Simulation summary

Mo₄TaCN₄ [P3m1]; PBEsol; C33: 809.5 GPa; C44: 171.4 GPa; Poisson's ratio (Voigt–Reuss–Hill average): 0.258
Cu₃Mg₂P [P6₃/mmc]; PBEsol; C33: 217.1 GPa; C44: 53.42 GPa; Poisson's ratio (Voigt–Reuss–Hill average): 0.274; longitudinal sound speed in the polycrystalline material: 5.787 km s⁻¹; vt (polycrystal): 3.228 km s⁻¹; ΘD (elastic): 447.2 K
Ni₄MgP₂ [R3̄m]; PBEsol; C33: 120.3 GPa; C44: 29.21 GPa; Poisson's ratio (Voigt–Reuss–Hill average): 0.339; longitudinal sound speed in the polycrystalline material: 5.570 km s⁻¹; vt (polycrystal): 2.746 km s⁻¹; ΘD (elastic): 396.5 K
HfTaC2 [P4/nmm]; PBEsol; C33: 672.4 GPa; C44: 191.2 GPa; Poisson's ratio (Voigt–Reuss–Hill average): 0.204; longitudinal sound speed in the polycrystalline material: 6.503 km s⁻¹; vt (polycrystal): 3.963 km s⁻¹; ΘD (elastic): 577.0 K
Zr₄SiC₂P [P6̄m2]; PBEsol; C33: 309.9 GPa; C44: 139.6 GPa; Poisson's ratio (Voigt–Reuss–Hill average): 0.234; longitudinal sound speed in the polycrystalline material: 7.306 km s⁻¹; vt (polycrystal): 4.303 km s⁻¹; ΘD (elastic): 568.3 K
AlCu₂Hf [P6₃/mmc]; PBEsol; C33: 271.2 GPa; C44: 77.95 GPa; Poisson's ratio (Voigt–Reuss–Hill average): 0.268; longitudinal sound speed in the polycrystalline material: 5.212 km s⁻¹; vt (polycrystal): 2.933 km s⁻¹; ΘD (elastic): 396.0 K
Si₂Te₃ [P3̄1m]; rVV10; C33: 36.85 GPa; C44: 7.14 GPa; Poisson's ratio (Voigt–Reuss–Hill average): 0.323
AlZnIr₂ [P4/mmm]; r2SCAN; C33: 380.4 GPa; C44: 133.7 GPa; Poisson's ratio (Voigt–Reuss–Hill average): 0.284; longitudinal sound speed in the polycrystalline material: 5.224 km s⁻¹; vt (polycrystal): 2.868 km s⁻¹; ΘD (elastic): 399.8 K
HfTi3As2P2 [P3m1]; PBEsol; C33: 245.4 GPa; C44: 140.2 GPa; Poisson's ratio (Voigt–Reuss–Hill average): 0.239; longitudinal sound speed in the polycrystalline material: 6.212 km s⁻¹; vt (polycrystal): 3.637 km s⁻¹; ΘD (elastic): 472.6 K
Co₂Fe₂Mn₃ [R3̄m]; PBEsol; C33: 625.0 GPa; C44: 146.5 GPa; Poisson's ratio (Voigt–Reuss–Hill average): 0.269; longitudinal sound speed in the polycrystalline material: 7.569 km s⁻¹; vt (polycrystal): 4.255 km s⁻¹; ΘD (elastic): 653.0 K
InZnScLa [P4₂/mmc]; r2SCAN; C33: 66.72 GPa; C44: 31.75 GPa; Poisson's ratio (Voigt–Reuss–Hill average): 0.333; longitudinal sound speed in the polycrystalline material: 3.755 km s⁻¹; vt (polycrystal): 1.879 km s⁻¹; ΘD (elastic): 213.8 K
Nb₄BSi [P4/mcc]; PBEsol; C33: 349.7 GPa; C44: 151.4 GPa; Poisson's ratio (Voigt–Reuss–Hill average): 0.247; longitudinal sound speed in the polycrystalline material: 7.149 km s⁻¹; vt (polycrystal): 4.145 km s⁻¹; ΘD (elastic): 559.2 K
TiWN [I41md]; PBEsol; C33: 352.4 GPa; C44: 114.0 GPa; Poisson's ratio (Voigt–Reuss–Hill average): 0.292; longitudinal sound speed in the polycrystalline material: 6.182 km s⁻¹; vt (polycrystal): 3.350 km s⁻¹; ΘD (elastic): 489.9 K
RhMnHf₂ [P4/mmm]; r2SCAN; C33: 350.7 GPa; C44: 71.40 GPa; Poisson's ratio (Voigt–Reuss–Hill average): 0.300; longitudinal sound speed in the polycrystalline material: 4.809 km s⁻¹; vt (polycrystal): 2.571 km s⁻¹; ΘD (elastic): 337.9 K
Al₅Ni₂Rh₂Ir [P4/mmm]; PBEsol; C33: 245.8 GPa; C44: 125.6 GPa; Poisson's ratio (Voigt–Reuss–Hill average): 0.314; longitudinal sound speed in the polycrystalline material: 6.109 km s⁻¹; vt (polycrystal): 3.183 km s⁻¹; ΘD (elastic): 455.0 K
Pd₄Te [P4̄2₁c]; r2SCAN; C33: 150.7 GPa; C44: 34.39 GPa; Poisson's ratio (Voigt–Reuss–Hill average): 0.406; longitudinal sound speed in the polycrystalline material: 4.063 km s⁻¹; vt (polycrystal): 1.614 km s⁻¹; ΘD (elastic): 211.1 K